Computed values

Q: What does HSE06 give for the (100) surface of K2CuVSe4 (space group Fddd) (5.5 Å film)?
A: The EA is 3.23 eV.

Task: estimate the r2SCAN result for a neutral vacancy on the vanadium sublattice (v_V) (next to 13 V and 1 Zn) in V7Zn (space group R-3m, no. 166) (supercell size: 32 atoms).
Answer: DOS near EF (about ±0.4 eV) 1.191 states/eV per atom

Q: What does HSE06 give for the (100) surface of CaMgGe (space group Pnma) (11.1 Å film)?
A: The EA is 1.77 eV.

Task: estimate the r2SCAN result for CsRbFeH4 (space group I-4m2, no. 119).
Answer: crystal density 2.883 g/cm³, average nearest-neighbor distance 2.036 angstrom, cell parameter a 6.362 angstrom, c 7.919 angstrom, average distance between Cs and its 8 nearest neighbours 3.061 angstrom and average distance between Rb and its 8 nearest neighbours 3.061 angstrom

Task: estimate the HSE03 result for a neutral Sr interstitial in SrRuCoO6 (space group P312) (27-atom cell) (remark: doubtful).
Answer: calculated widest band gap in the vicinity of the Fermi level 1.520 eV, calculated energy gap between occupied and unoccupied states 1.520 eV, total magnetic moment per cell 3 μ_B and highest spin moment of any atom 2.037 μ_B

Task: estimate the r2SCAN result for Ag3Br3Cl2 (space group Cm, no. 8).
Answer: atomic volume 26.6 Å³ per atom

Task: estimate the r2SCAN+rVV10+SOC result for the (100) surface of Sr8Ag (space group I4/mmm, no. 139) (13.7 Å thick layer) (remark: doubtful: it includes the strain energy of another functional's geometry).
Answer: surface formation energy 0.40 J/m²

Task: estimate the r2SCAN result for the (100) surface of ordered Cd0.6Zn0.4S (space group Imm2, no. 44) (4.0 Å thick layer).
Answer: ionization energy 6.23 eV

Q: What does HSE06 give for CuAu2Te4 (space group C2/m, no. 12)?
A: The DOS near EF (about ±0.4 eV) is 0.422 states/eV per atom.

Q: What does r2SCAN+SOC give for a neutral vacancy on the Zn sublattice (V_Zn) in ordered Mg0.5Zn0.5La2 (space group P4/mmm, no. 123) (24-atom supercell, elemental reference states) (remark: doubtful: it includes the strain energy of another functional's geometry)?
A: The ΔEf is 1.18 eV.

Q: What does r2SCAN+D3(BJ)+SOC give for Rh incorporated on the Pd sublattice (Rh_Pd) in beta-PdCu (substituted fraction x = 1/16) (remark: doubtful: the average over energy may be far from the value at the Fermi level itself, and can even change the other way)?
A: The DOS near EF (about ±0.4 eV) is 1.068 states/eV per atom.

Task: estimate the PBEsol result for Co3Ni8 (space group C2/m, no. 12).
Answer: B0 234 GPa

Task: estimate the LDA result for CaMgIn (space group P4/nmm, no. 129) (remark: doubtful).
Answer: DOS near EF (about ±0.2 eV) 0.459 states/eV per atom

Q: What does PET-OMat-S (machine-learned potential) give for Ti4SnPN2 (space group P-6m2, no. 187)?
A: The ΔEf is -1.29 eV atom⁻¹.

Q: What does HSE06 give for a neutral vacancy on the Sb sublattice (V_Sb) (4-fold site) in Sr2Pd4SnSb3 (space group P-4m2, no. 115) (supercell size: 30 atoms)?
A: The DOS near EF (about ±0.4 eV) is 0.413 states/eV per atom.

Task: estimate the rMS-RPBEl result for the (010) surface of K2N2F (space group C2/m) (7.6 Å film).
Answer: DOS near EF (about ±0.2 eV) 0.668 states/eV per atom

Task: estimate the HSE12s result for the (100) surface of SrNi2Si (space group Pmmn, no. 59) (6.0 Å thick layer) (remark: doubtful: it includes the strain energy of another functional's geometry).
Answer: surface formation energy 1.30 J/m²

Q: What does mTASK give for the (010) surface of MgCdSSe (space group Pmc21) (7.2 Å film)?
A: The calculated band gap is 3.65 eV.

Q: What does r2SCAN+SOC give for a neutral Si vacancy (next to 4 Si, 2 Ta and 2 Ti) in ZrTiTa2Si8 (space group Amm2) (36-atom cell)?
A: The DOS near EF (about ±0.4 eV) is 0.331 states/eV per atom.

Task: estimate the BEEF-vdW result for Hf4NiSn (space group P4/mcc).
Answer: DOS near EF (about ±0.4 eV) 1.084 states/eV per atom

Task: estimate the HSE06 result for the (101) surface of Co2ZnAl3 (space group P4/mmm, no. 123) (10.9 Å thick layer) (remark: doubtful: it includes the strain energy of another functional's geometry).
Answer: surface formation energy 1.72 J/m²

Q: What does HSE06 give for neutral Ne at an interstitial site (Ne_i) in Hf3N (space group P6_322, no. 182) (supercell size: 24 atoms) (remark: doubtful: the average over energy may be far from the value at the Fermi level itself, and can even change the other way)?
A: The DOS near EF (about ±0.4 eV) is 0.290 states/eV per atom.

Q: What does PET-MAD-S 1.6 (machine-learned potential) give for a neutral vacancy on the Mo sublattice (V_Mo) in MoSi (space group P4/nmm, no. 129) (32-site supercell, μ_Mo at the Mo-rich limit)?
A: The ΔEf is 2.90 eV.

Q: What does r2SCAN give for H substituting for O in La2BiO2 (space group I4/mmm) (1 in 10)?
A: The DOS near EF (about ±0.4 eV) is 0.172 states/eV per atom.

Task: estimate the PBEsol result for ordered CsCaAs0.25P0.25Sb0.5 (space group I4mm, no. 107).
Answer: atomic volume 38.3 Å³ per atom

Task: estimate the r2SCAN result for the (001) surface of NbVSi (space group Pnma, no. 62) (15.7 Å thick layer).
Answer: average nearest-neighbor distance 2.493 angstrom, distance between the top and bottom atomic planes of the slab 14.17 angstrom and separation of the closest pair of atoms 2.431 angstrom

Q: What does HSEsol give for the (001) surface of Sr2IrN2 (space group I4/mmm, no. 139) (18.6 Å thick layer)?
A: The calculated band gap is 0.00 eV.

Q: What does LDA give for the (110) surface of Mg2ScZn (space group P4mm) (17.8 Å film) (remark: doubtful: it includes the strain energy of another functional's geometry)?
A: The surface formation energy is 1.04 J/m².

Q: What does AM05 give for Ni incorporated on the Cu sublattice (Ni_Cu) in YbPdCu4 (space group F-43m, no. 216) (substituted fraction x = 1/16)?
A: The DOS near EF (about ±0.4 eV) is 0.315 states/eV per atom.

Q: What does r2SCAN give for FeSi-type PdAl?
A: The cell parameter a is 4.865 angstrom, the crystal density is 7.695 g/cm³, the average nearest-neighbor distance is 2.555 angstrom and the average distance between Pd and its 7 nearest neighbours is 2.606 angstrom.
In experiments on it, a = 4.867 Å (FeSi type (B20), high-temperature phase). In experiments on PdAl (rhombohedral, R-3), the density is 7.75 g/cm³ (298 K, X-ray density, X-ray diffraction).

Q: What does vdW-DF-cx give for the (100) surface of LaIr2B2C (space group I4/mmm) (5.8 Å film)?
A: The DOS near EF (about ±0.2 eV) is 0.414 states/eV per atom.

Task: estimate the r2SCAN+rVV10 result for LaCo2Zn5 (space group Immm).
Answer: atomic volume 15.8 Å³ per atom